Crystal  Space group  Method  Result
K2CS3·2H2O  P1  r2SCAN  density 1.78 g/cm³; cohesive energy 3.63 eV/atom
La2Co4Ge3Sb  P4mm  r2SCAN  calculated band gap 0.00 eV
cubic TlZnF3  Pm-3m, No. 221  PBEsol  calculated least direct gap 3.91 eV
LiGdTi2O6  Pmn21  r2SCAN+U  density 5.39 g/cm³; energy above competing phases 37 meV/atom
trigonal CsBa2InPa2O9  P-3m1, No. 164  HSE06  calculated least direct gap 5.10 eV
Ba2YVO6  Cmc21  r2SCAN  volume 17.4 Å³ per atom
triclinic Ge2HS4Cl  P1, No. 1  r2SCAN+D4  volume 25.9 Å³ per atom
tetragonal LiCoCrO4  P4_1, No. 76  r2SCAN  largest atomic moment 1.87 μB; magnetisation 0.36 T; size of the spin polarisation at Fermi level 100 %; lead of parallel spins over the best other order 9.1 meV per magnetic atom